Computed values

Compound	Case	Method	Remark	Dissociation energy at 0 K [eV]
gas-phase dissociation nPrOH⁺ → nPr⁺ (rearranged) + OH	parent molecule: 1-propanol	ωB97M-V//ωB97X-D3(BJ)	not checked against measurements	1.32